Calculated properties

At the LDA on r2SCAN+rVV10 geometries level, a free-standing (-111) slab of monoclinic (P21/c) ZrO2 with 6 cation layers (bare slab, 2 Sc_Zr + 1 V_O per 44 Å² cell, Sc in the 2nd cation layer) (remark: not checked against measurements; includes a move of the O vacancy to the surface) shows an energy of solution of Sc from cubic bixbyite Sc2O3, releasing monoclinic ZrO2 of 0.407 eV per Sc and a dopant-induced shift in the vacuum-level step ΔE_vac (dopant side minus far side) of -0.58 eV.